Calculated properties

Calculations on a Si dangling bond (backed by two Si and one Ge, a centre of the Pb family) near the interface of SiO$_2$ on strained Si$_{0.75}$Ge$_{0.25}$(001), lattice-matched in-plane to Si (0.9 Å into the Si0.75Ge0.25 from interface 1, total charge 0, reaction: Si• + HF → Si-F + H) with DFT-HSE06 (remark: one path at one site in one model; the released atom ends up bonded, not free; not checked against measurements) yield a formation energy of the initial state from the neutral dangling bond and gas-phase HF of -0.19 eV, an apparent activation energy relative to the separated neutral dangling bond and gas-phase HF of 1.30 eV and a ΔE$_{rxn}$ (separated reactants → separated products) of 0.33 eV.
With HISS, we obtain for an undercoordinated C atom with three Si neighbours near the interface of 4H-SiC/SiO$_2$ on the polar faces of the 4H-SiC (0.8 Å into the 4H-SiC from interface 2, the C face, (000-1), of 4H-SiC against SiO2, total charge 0, reaction: C• + HF → C-F + H) (remark: one path at one site in one model; not checked against measurements) a formation energy of the initial state from the neutral dangling bond and gas-phase HF of 0.64 eV, an apparent activation energy relative to the separated neutral dangling bond and gas-phase HF of 3.54 eV, an energy of the final state with respect to the neutral dangling bond plus free HF of 2.26 eV and a ΔE$_{rxn}$ (separated reactants → separated products) of 2.19 eV.
With r2SCAN+rVV10, we obtain for a dangling bond on a Ga atom back-bonded to two As and one O, near the interface between Al$_2$O$_3$ and GaAs(001) terminated by Ga (0.5 Å into the GaAs from interface 2, the lower cation-terminated (001) face of GaAs against Al2O3, total charge 0, reaction: Ga• + HF → Ga-F + H) (remark: one path at one site in one model; the released atom ends up bonded, not free; not checked against measurements) a formation energy of the initial state from the neutral dangling bond and gas-phase HF of -0.17 eV, an apparent activation energy relative to the separated neutral dangling bond and gas-phase HF of -0.06 eV and a ΔE$_{rxn}$ (separated reactants → separated products) of 0.27 eV.
Calculations on a Ge-centred dangling bond with O₂Ge back-bonds near the interface of GeO$_2$ on Ge(001), model #2 (1.1 Å into the amorphous GeO2 from interface 1, total charge 0, reaction: Ge• + HF → Ge-F + H) with HISS (remark: one path at one site in one model; an end point may not be fully relaxed; the path dips below its start; not checked against measurements) yield a formation energy of the initial state from the neutral dangling bond and gas-phase HF of -0.09 eV.
Calculations on a near-interface Si dangling bond with three Si back-bonds at HfSiO$_4$/Si(001) (0.6 Å into the Si from interface 1, the upper (001) face of Si against HfSiO4, total charge 0, reaction: Si• + HF → Si-F + H) with r2SCAN+rVV10 (remark: one path at one site in one model; the released atom ends up bonded, not free; not checked against measurements) yield a formation energy of the initial state from the neutral dangling bond and gas-phase HF of -0.69 eV, an energy of the final state with respect to the neutral dangling bond plus free HF of 0.08 eV and a ΔE$_{rxn}$ (separated reactants → separated products) of 0.34 eV.
With RPBE, we obtain for a Si dangling bond (backed by three Si) near the interface of HfO2 on Si(001) (0.6 Å into the Si from interface 1, the upper (001) face of Si against HfO2, total charge 0, reaction: among the atoms of Si• + HF, a step that breaks Si-Si, Hf-F and O-H and forms Si-F, Si-H and O-Hf) (remark: one path at one site in one model; an end point may not be fully relaxed; not checked against measurements) a formation energy of the initial state from the neutral dangling bond and gas-phase HF of -0.21 eV and a ΔE$_{rxn}$ (separated reactants → separated products) of 0.95 eV.
Calculations on three-coordinated Si defect (2 × Si, 1 × O neighbors) near the interface of Si(001) with SiO$_2$ (1.2 Å into the Si from interface 1, total charge 0, reaction: Si• + HF → Si-F + H) with RPBE (remark: one path at one site in one model; the released atom ends up bonded, not free; not checked against measurements) yield a formation energy of the initial state from the neutral dangling bond and gas-phase HF of 0.13 eV, an energy of the final state with respect to the neutral dangling bond plus free HF of -0.88 eV and a ΔE$_{rxn}$ (separated reactants → separated products) of 0.00 eV.
With RPBE, we obtain for a near-interface Si dangling bond with three Si back-bonds at Al$_2$O$_3$/Si(001) (0.5 Å into the Si from interface 2, the lower (001) face of Si against Al2O3, total charge 0, reaction: Si• + HF → Si-F + H) (remark: one path at one site in one model; the released atom ends up bonded, not free; an end point may not be fully relaxed; not checked against measurements) a formation energy of the initial state from the neutral dangling bond and gas-phase HF of 0.10 eV and a ΔE$_{rxn}$ (separated reactants → separated products) of 0.35 eV.
Calculations on a near-interface Si dangling bond with three N back-bonds at Si$_3$N$_4$ on both polar faces of GaN (1.0 Å into the amorphous Si3N4 from interface 2, the N face, (000-1), of GaN against Si3N4, total charge 0, reaction: Si• + HF → Si-F + H) with RPBE (remark: one path at one site in one model; the released atom ends up bonded, not free; not checked against measurements) yield a formation energy of the initial state from the neutral dangling bond and gas-phase HF of 0.37 eV, an apparent activation energy relative to the separated neutral dangling bond and gas-phase HF of 0.62 eV and a ΔE$_{rxn}$ (separated reactants → separated products) of -0.23 eV.